{"compound": "fluorinated (-111) face of monoclinic-phase HfO2 carrying 18.3 fluorine atoms per square nanometer", "system": "Al atom (bonded to 2 C, and to F of the surface) of intact adsorbed AlMe3, coverage 0.76 per nm²", "method": "r2SCAN+rVV10", "remark": "the surface is metastable, as it has a lower form; partly dissociated, with a bond stretched by over 18%; at best metastable, as a reacted form is lower; a bond of the surface opens", "bond length Al-C [Å]": 1.93, "bond length Al-F (to the surface) [Å]": 1.82, "height above the adsorbate-free surface's top heavy atom [Å]": 1.6}
{"compound": "NO adsorbed on Mo(110) precovered with 1.8 CH2CHCHCH2 per nm²", "system": "1.12 nm² cell", "method": "rev-vdW-DF2", "remark": "the layer rearranges into a lower form than its reference", "shortest bond from adsorbate N to surface Mo [Å]": 1.99, "shortest bond from adsorbate O to surface Mo [Å]": 2.07, "N-O bond length within the adsorbate [Å]": 1.47}
{"compound": "LiNbO3-type lithium tantalate", "system": "Ag on the Ta site", "method": "r2SCAN with HSE06 band edges", "remark": "less sure for a partly filled d or f shell; the host's gap is unsure", "transition level above valence band (-2/-3) [eV]": 2.78, "transition level below conduction band (-2/-3) [eV]": 2.65, "transition level above valence band (-3/-4) [eV]": 3.46, "transition level below conduction band (-3/-4) [eV]": 1.98}
{"compound": "cubic iridium", "space_group": "Fm-3m", "system": "Cl-O pair (both atoms off-center substitutionals on Ir sites), 108-site supercell, r = 3.04 Å, lattice-site spacing 3.85 Å, no neighbours of the host in common, Cl with 3 Ir neighbours, O with 3 Ir neighbours", "method": "r2SCAN", "remark": "this method missed its lab check on indium's pairs in Cu and Ag; may include binding to the vacancies beside the guests; the interaction reaches far, so further shells and periodic images may matter", "binding energy (positive if they attract) [eV]": 0.278}
{"compound": "molybdenum disilicide", "space_group": "I4/mmm", "system": "Ga diffusion via vacancies, on Si's site, paired with a vacancy of Si", "method": "PBEsol on r2SCAN geometries", "remark": "the same calculation in r2SCAN missed its lab check; may not be converged with the cell's size", "activation energy of diffusion at a fixed vacancy concentration [eV]": 0.74}
{"compound": "amorphous CaMgSi2O6 network", "system": "reaction Si-O + HF → Si-F + H-O of one molecule with one Si-O bond, at one 1.6 Å bond picked for a low transition state, with the attacked Si bonded to 4 O, and the leaving O to 1 Si and 2 Ca at angles of 94° and 134° to the bond", "method": "r2SCAN+rVV10", "remark": "a learned potential made the glass; other bonds change too; the attacked bond doesn't fully break", "zero-point correction to the reaction energy (from the free gas and the empty glass) [eV]": 0.10}
{"compound": "(001)Si/HfSiO4 structure", "system": "O atom (bonded to 2 Si at 1.68 to 1.78 Å and 1 Hf at 2.50 Å; 1.8 Å from the defect's centre; 0.3 Å into the amorphous HfSiO4 from the interface) at a Si dangling bond (backed by two Si and one O) (charge -1; 0.3 Å into the Si from the interface) in a stack", "method": "r2SCAN ΔSCF on HSE06 geometries", "remark": "atoms' shifts narrowly missed their lab check; one small model of the interface", "core-level O 1s binding-energy shift (relative to the mean line inside the amorphous HfSiO4 without the defect) [eV]": -0.62}
{"compound": "V_O–S complex near the a-HfO2/a-SiO2 interface", "system": "1.2 Å into the amorphous HfO2 from interface 1", "method": "TASK", "remark": "one site in one model; a metastable level in HSE06; includes a wider rearrangement of the stack; the same calculation in HSE06 missed its lab check", "transition level above valence band of amorphous HfO2 (+3/+2) [eV]": 0.48}
{"compound": "GaMe3 adsorbed on Ge(100)-(2×1), with one SH and one H on each dimer, and every SH on the same side of the row", "system": "coverage 0.78 per nm², intact", "method": "rev-vdW-DF2//r2SCAN+rVV10", "remark": "not checked against measurements; at best metastable, as a reacted form is lower in r2SCAN+rVV10", "adsorption energy (negative if bound) [eV]": -0.53}
{"compound": "bare Si(001)(2×1) in a four-dimer periodic model", "system": "neutral Te atom on Si's site, 1.18 nm² cell", "method": "RPBE//r2SCAN+rVV10", "remark": "r2SCAN+rVV10 missed its lab check", "segregation energy from the ninth atomic layer to the second atomic layer (negative if favourable) [eV]": -1.30, "segregation energy from the ninth atomic layer to the third atomic layer (between the dimer rows) (negative if favourable) [eV]": -0.68, "segregation energy from the ninth atomic layer to the fourth atomic layer (between the dimer rows) (negative if favourable) [eV]": -0.58, "segregation energy from the ninth atomic layer to the sixth atomic layer (negative if favourable) [eV]": -0.27}
{"compound": "Zn/Hf co-doped zinc-blende Al0.75Sc0.25N (8.33% Zn and 8.33% Hf, as fractions of cation sites)", "system": "stress-free, one quasi-random Al28Sc12Hf4Zn4N48 cell", "method": "r2SCAN", "remark": "not checked against measurements", "lattice constant a [Å]": 4.561}
{"compound": "titanium", "space_group": "P6_3/mmc", "system": "aluminum on the titanium sublattice at the γ_us configuration for (10-10) slip by 1/3[-12-10]", "method": "PBEsol on r2SCAN geometries", "remark": "not checked against measurements", "segregation energy (on the site nearest the fault plane, negative if bound) [eV]": 0.224, "segregation energy (on the lowest site near the fault, negative if bound) [eV]": -0.013}
{"compound": "splitting of SiH3CH3* into CH3* and SiH3* on the silicon-terminated (10-12) face of TaSi2 already carrying 6.5 adsorbed iodine atoms per square nanometer", "system": "1.53 nm² cell", "method": "harmonic transition-state theory on optB88-vdW//rev-vdW-DF2", "remark": "the same calculation in rev-vdW-DF2 missed its lab check on clean surfaces' barriers; the surface itself rearranges; the layer rearranges into a higher form than its reference, and a lower one may exist; an adsorbed state may be short-lived; the barrier may be far too high, as the path may not begin at the reactant's lowest pose; the search may have missed a lower arrangement of the layer; only an estimate, as no saddle converged", "log10 of the backward rate constant in s⁻¹ (300 °C, per site at unit coverages)": 8.3}
{"compound": "restructured a-Si3N4 with NH2 and NH", "system": "one impact of a neutral 25 eV He atom, incident along the normal, on a line that passes 1.12 Å from N 4.2 Å below the top and 0.41 Å from Si 5.2 Å below the top, slab at 0 K, depths below the host's highest atom, negative above it", "method": "r2SCAN molecular dynamics", "remark": "the pseudopotentials make the closest collision's repulsion too low; one trajectory, not a mean; a learned potential made the glass", "gain in potential energy (at 0.4 fs) [eV]": 0.00, "gain in potential energy (at 2.2 fs) [eV]": 0.02, "gain in potential energy (at 4.1 fs) [eV]": 0.05, "gain in potential energy (at 6 fs) [eV]": 0.09, "gain in potential energy (at 7.9 fs) [eV]": 0.16, "gain in potential energy (at 9.8 fs) [eV]": 0.52}
{"compound": "titanium nitride", "space_group": "Fm-3m", "system": "(100) cleavage with Cl replacing N atoms at the fracture plane, 2.79 Cl per nm² or 1 per 4 primitive cells of the plane, neutral cell, cut between atomic planes 2.12 Å apart, with Ti and N outermost on both sides", "method": "r2SCAN", "remark": "not checked against measurements", "change in the relaxed work of separation per Cl atom (its segregation energy from the crystal to the new surface, negative if it embrittles) [eV]": -4.50, "relative change in the relaxed work of separation (from the pure crystal's) [%]": -68.0, "relaxed work of separation (both faces together) [J/m²]": 0.945}
{"compound": "a-HfO2/a-Al2O3 stack", "system": "O vacancy (charge 0; 4.2 Å into the amorphous Al2O3 from the interface; nearest its centre are Al at 1.5 Å, Al at 1.7 Å and Al at 1.9 Å) in a stack", "method": "PBEsol on HSE06 geometries", "remark": "atoms' shifts narrowly missed their lab check; one small model of the interface", "initial-state Al 2p binding-energy shift caused by the defect (one atom 1.5 Å from the defect's centre) [eV]": -0.14, "initial-state Al 2p binding-energy shift caused by the defect (one atom 1.7 Å from the defect's centre) [eV]": 0.04, "initial-state Al 2p binding-energy shift caused by the defect (one atom 1.9 Å from the defect's centre) [eV]": 0.22, "initial-state O 1s binding-energy shift caused by the defect (one atom 2.3 Å from the defect's centre) [eV]": 0.28, "initial-state O 1s binding-energy shift caused by the defect (one atom 2.6 Å from the defect's centre, the lower in value of 2 sorts there) [eV]": 0.08, "initial-state O 1s binding-energy shift caused by the defect (one atom 2.6 Å from the defect's centre, the higher in value of 2 sorts there) [eV]": 0.17}